{"compound": "Y-Ga-Sn compound Y5Ga2Sn", "space_group": "Fmmm, no. 69", "system": "neutral Ga monovacancy (V_{Ga}), cell size N_atoms = 32", "method": "r2SCAN", "average outward breathing displacement of the defect's nearest neighbours [Å]": 0.015, "largest displacement of a host atom [Å]": 0.169}
{"compound": "Ir-Pt-Ni-Al compound IrPt2Ni3Al6", "space_group": "P4mm, no. 99", "system": "neutral Pt monovacancy (V_{Pt}) (next to 8 Al, 1 Ni and 5 Pt), cell size N_atoms = 48", "method": "r2SCAN", "average outward breathing displacement of the defect's nearest neighbours [Å]": -0.075, "largest displacement of a host atom [Å]": 0.313}
{"compound": "LaGa2Ge2", "space_group": "P-3m1", "system": "neutral Ga vacancy, 30-atom cell", "method": "r2SCAN", "average outward breathing displacement of the defect's nearest neighbours [Å]": 0.079, "largest displacement of a host atom [Å]": 0.267}
{"compound": "Sr-Pd-Zn compound Sr4PdZn3", "space_group": "Pmm2, no. 25", "system": "neutral Sr monovacancy (V_{Sr}) (next to 2 Pd and 4 Zn), cell size N_atoms = 32", "method": "r2SCAN", "average outward breathing displacement of the defect's nearest neighbours [Å]": 0.041, "largest displacement of a host atom [Å]": 0.261}
{"compound": "In5AlAs2Sb4", "space_group": "Pmm2, no. 25", "system": "neutral In monovacancy (V_{In}) (site 5 of 5), cell size N_atoms = 24", "method": "PBEsol", "average outward breathing displacement of the defect's nearest neighbours [Å]": -0.324, "largest displacement of a host atom [Å]": 2.206}
{"compound": "Nb6O", "space_group": "C2/m", "system": "neutral Nb vacancy (site 1 of 2), 28-atom cell", "method": "r2SCAN", "average outward breathing displacement of the defect's nearest neighbours [Å]": -0.062, "largest displacement of a host atom [Å]": 0.090}
{"compound": "indium gallium phosphide InGa2P3", "space_group": "P3m1, no. 156", "system": "neutral Ga monovacancy (V_{Ga}) (site 3 of 4), cell size N_atoms = 36", "method": "r2SCAN", "average outward breathing displacement of the defect's nearest neighbours [Å]": -0.648, "largest displacement of a host atom [Å]": 2.203}
{"compound": "Hf-Pt-Ni-Zn compound HfPtNiZn", "space_group": "F-43m, no. 216", "system": "neutral Pt antisite on the Hf site (Pt_{Hf}), cell size N_atoms = 32", "method": "r2SCAN", "average outward breathing displacement of the defect's nearest neighbours [Å]": -0.049, "largest displacement of a host atom [Å]": 0.092}